Q: What does RPBE ΔSCF on r2SCAN+rVV10 geometries give for a surface Ti atom (bonded to 8 Si, and to C of the adsorbate; level with the adsorbate-free surface's top heavy atom) beside reacted octafluorocyclobutane (split into F (on Ti), C4F5 (on Ti) and 2 × F (on Si and Ti)) on pristine (001) facet of C54-type TiSi2 (θ = 0.64 nm⁻²) (remark: its lab check passed, but had no case like this; the thin slab distorts; the surface is metastable, as it has a lower form; other products may be lower)?
A: The Ti 2p3/2 core-level shift with respect to the substrate line is 0.51 eV.

Q: What does RPBE give for a single Cu adatom on the Co(0001) surface alloy with 25 at.% Ni in the outermost layer (remark: the added element's arrangement is assumed)?
A: The shortest interatomic distance to Ni at the top of the lowest hopping barrier is 2.36 Å, the adatom z coordinate at the saddle point of the easiest hop, with the clean surface's topmost atom at z = 0 is 1.93 Å, the Bader partial charge at the lowest-barrier hop's transition state is 0.02 e and the Hirshfeld spin moment (absolute value) of the diffusing adatom at the top of the lowest hopping barrier is 0.05 μ_B.

Task: estimate the HSE06 ΔSCF on r2SCAN+rVV10 geometries result for an N atom (bonded to 2 H and C, and to Al of the surface) of intact adsorbed MeNH2 on amorphous Al2O3 with 7.2 OH per nm² (coverage 0.90 per nm²) (remark: not checked against measurements; one small patch, and a learned potential made the glass; the surface is metastable, as it has a lower form).
Answer: core-level N 1s binding-energy shift (relative to N bonded to 2 H and C in gaseous MeNH2) 1.17 eV

Q: What does transition-state theory on ωB97M-V//r2SCAN+rVV10 (no better than guessing on published processes) give for the initial uptake of GeH4 with no inhibitor on H-passivated Si(100)-2×1 surface (one H per dimer atom) relative to amorphous SiO2 with 4.1 OH groups per nm² (precursor supplied at 10 Pa) (remark: r2SCAN+rVV10 missed its lab check on sticking probabilities; first steps on ideal surfaces, not a film's selectivity; one patch of a glass that a learned potential made; the reference surface relaxed to a lower form; the slab has a lower form; this approach missed its lab check on selectivity)?
A: The log10 of the uptake rate on hydrogen-terminated silicon relative to SiO2 at 400 °C is -5.8, the log10 of the uptake rate on hydrogen-terminated silicon relative to SiO2 at 500 °C is -4.9 and the log10 of the uptake rate on hydrogen-terminated silicon relative to SiO2 at 600 °C is -4.2.

Q: What does r2SCAN give for Rh migration by the vacancy mechanism in NiAl in Pm-3m (on Ni's site, paired with a vacancy of Ni, rich limits set by the pure elements or spontaneous vacancies, ignoring other compounds) (remark: this method missed its lab check; diffusion in real samples may be far faster)?
A: The E_a for diffusion, equilibrium c_v, Ni-rich is 4.21 eV and the E_a for diffusion, equilibrium c_v, Al-rich is 3.15 eV.

Q: What does RPBE//r2SCAN+rVV10 give for the reaction Zr* + 4 F* + 3 SiCl4(g) → Zr vacancy + ZrFCl3(g) + 3 SiFCl3(g) at a top Zr atom (originally bonded to already come out onto the surface, 6.4 Å from its site, and has 6 F) on surface-fluorinated monoclinic ZrO2(-111) (F coverage: 18.0 atoms/nm²) (reconstructed surface, 1.33 nm² cell) (remark: r2SCAN+rVV10 missed its lab check on which materials etch; the surface has many rebuilt forms, and lower ones may exist; the surface is metastable, as it has a lower form)?
A: The energy change of the overall reaction per etched atom is 0.24 eV.

Q: What does PBEsol give for Rh/Rh(111), single adatom at a B-type step with alternating Rh and Ge edge atoms (remark: the same calculation in r2SCAN+rVV10 missed its lab check on metal adatoms; the added element's arrangement is assumed; one such structure, met by chance)?
A: The adsorption energy from the free atom, once it has entered or rearranged the surface is -6.537 eV.

Task: estimate the RPBE on rescaled rev-vdW-DF2 geometries result for Si-terminated Mo3Si(110) with one Mo atom replaced by Si at a depth of 4.1 Å (remark: the same calculation in rev-vdW-DF2 missed its lab check on pure metals).
Answer: substitution energy of Si for Mo relative to bulk Si and bulk Mo 1.01 eV

Task: estimate the r2SCAN result for O on C's site next to interstitial F in 4H-SiC in P63mc (in its lowest form at each charge) (remark: not checked against measurements).
Answer: (+/0) donor level above the valence band 2.33 eV, dε(+1/0)/dP, referenced to the VBM 8 meV/GPa and rate of change with pressure of E_C − E_T for the (+1/0) level -5 meV/GPa

Q: What does r2SCAN with semicore states give for a Ga atom (bonded to 5 O at 1.85 to 2.15 Å) (the lower in coupling of 2 such) in glassy Ga2O3 (sample 2, generated by quenching, no defect introduced) (remark: such values missed their lab check; a learned potential made the glass)?
A: The ⁷¹Ga quadrupolar coupling constant C_Q is -22.9 MHz.

Task: estimate the r2SCAN+rVV10//rev-vdW-DF2 result for the surface reaction Al(CH3CH(CH2)CH3)(acac)(ads) → Al(acac)(ads) + CH3CH(CH2)CH3(ads) on the Al/Ir termination of IrAl(110) (acac: acetylacetonate) (remark: the same calculation in rev-vdW-DF2 missed its lab check).
Answer: forward activation barrier from the adsorbed reactant 1.03 eV

Q: What does HSE06 give for an O-site vacancy in ferroelectric orthorhombic HfO2 (4-fold Hf-coordinated O site, mean distance 2.18 Å, total magnetic moment 0 μB for q = +2 and 1 μB for q = +1, metastable configuration for q = +1) (remark: from an extrapolated curve; such barriers missed their lab check, and real ones can be far lower)?
A: The classical thermal barrier for electron capture from the 1D configuration-coordinate model, starting charge state +2 is 0.15 eV.

Task: estimate the r2SCAN result for an O vacancy near the interface of orthorhombic Hf0.5Zr0.5O2(100) on amorphous SiO2 (5.0 Å into the amorphous SiO2 from interface 1, total charge 0, reaction: Si-Si + H2 → Si-H + H-Si) (remark: one path at one site in one model; may include a change elsewhere in the stack; not checked against measurements).
Answer: forward activation energy 1.99 eV, reverse barrier 2.84 eV and ΔE_rxn -0.85 eV

Q: What does r2SCAN give for the NbOI2-type NbOBr2 monolayer (at -2% strain along the halogen-bridged axis with the other axis held, relaxed from a polar start) (remark: not checked against measurements)?
A: The energy of the valence band top measured from the vacuum level above is -6.016 eV and the E_C − E_vac,top is -4.825 eV.

Task: estimate the r2SCAN with semicore states result for an O atom (bonded to 4 In at 2.06 to 2.23 Å) in a-In-Zn-O (cation ratio In:Zn = 2:1) (sample 1, generated by quenching, no defect introduced) (remark: such values missed their lab check; a learned potential made the glass).
Answer: ¹⁷O NMR quadrupolar coupling parameter C_Q -2.30 MHz

Q: What does r2SCAN give for a Zn atom (bonded to 4 O; 3.89 Å from the defect) at an O vacancy holding two H (charge 0; as two H on metals; the missing O was bonded to 2 Ga and 1 Zn; nearest metals Ga at 1.7 Å, Ga at 1.9 Å, Zn at 2.0 Å, Zn at 3.8 Å and In at 3.9 Å) in glassy InGaZnO4 (remark: such values missed their lab check; a learned potential made the glass)?
A: The ⁶⁷Zn quadrupole coupling C_Q (eQV_zz/h) is 16.8 MHz and the electric field gradient asymmetry parameter is 0.88.

Q: What does binary-encounter-Bethe (BEB) theory on Hartree-Fock orbitals with an ωB97M-V threshold give for gaseous SOF2 (name: thionyl fluoride) (remark: not checked against measurements)?
A: The electron-impact total ionization cross section (TICS) at 15 eV is 0.134 Å², the electron-impact total ionization cross section (TICS) at 20 eV is 0.673 Å², the electron-impact total ionization cross section (TICS) at 30 eV is 2.30 Å², the electron-impact total ionization cross section (TICS) at 50 eV is 4.23 Å², the electron-impact total ionization cross section (TICS) at 70 eV is 5.07 Å² and the electron-impact total ionization cross section (TICS) at 100 eV is 5.46 Å².

Task: estimate the harmonic transition-state theory on RPBE//rev-vdW-DF2 result for the reaction Mo(NH)F6* → Mo(HF)NF5* on Mo/N-terminated β-Mo2N(001) (remark: a reactant or product has no intact minimum; further bonds break past the saddle).
Answer: log10 of the forward rate constant in s⁻¹ at 200 °C 5.5, log10 of the forward rate constant in s⁻¹ at 300 °C 6.8 and log10 of the forward rate constant in s⁻¹ at 400 °C 7.7

Q: What does r2SCAN+rVV10//rev-vdW-DF2 give for bond scission in cyclo[CH(SiI2)CHCHCHCH]* giving (Cp)* and SiI2* on the Si-terminated (210) facet of TiSi (cell edges b < c < a) (remark: the same calculation in rev-vdW-DF2 missed its lab check; close to its periodic image, so may depend on the cell's size; the saddle is mainly another motion than the bond's breaking; further bonds break past the saddle)?
A: The forward activation barrier from the adsorbed reactant is 0.28 eV.

Task: estimate the r2SCAN+rVV10 result for Pca2₁ ZrO2 with Gd on 3.12% and Nb on 3.12% of the cation sites (fully relaxed, single Zr30GdNbO64 SQS).
Answer: theoretical density 6.115 g/cm3 and effective polar phonon frequency ω_eff 302 1/cm

Task: estimate the binary-encounter-Bethe (BEB) theory on Hartree-Fock orbitals with an ωB97M-V threshold result for gaseous Sr(O2CH) (name: (formato)strontium) (remark: not checked against measurements).
Answer: peak electron-impact total ionization cross section (TICS) 8.85 Å² and electron energy at the ionization cross section maximum 58 eV

Q: What does r2SCAN give for a Ga atom (bonded to 4 O; to 5 O without the defect; 2.85 Å from the defect) at interstitial H (charge +1; as a hydroxyl; nearest metals Ga at 2.4 Å, In at 2.7 Å, In at 2.7 Å, Ga at 2.9 Å and Ga at 3.1 Å) in amorphous In-Ga-Zn-O (In:Ga:Zn = 4:1:1) (remark: such values missed their lab check; a learned potential made the glass)?
A: The ⁷¹Ga quadrupolar coupling constant C_Q is 18.2 MHz and the electric field gradient asymmetry parameter is 0.17.

Task: estimate the HSE06 on r2SCAN geometries result for calcium on a zinc site at a coherent twin boundary (CTB) on (111) in ZnSe in F-43m, #216 (rotation twin, q = 0) (remark: not checked against measurements).
Answer: ΔE_seg (site adjacent to the fault plane, nearest position, negative = segregation favored) -0.028 eV and minimum segregation energy among sites near the fault, negative if attractive -0.058 eV

Task: estimate the r2SCAN result for the H_i-O_i defect pair in CuAl2 in I4/mcm, #140 (theta phase, supercell of 96 atoms when defect-free) (remark: not checked against measurements).
Answer: E_bind for the most energetically favourable geometry found (positive if bound) 0.114 eV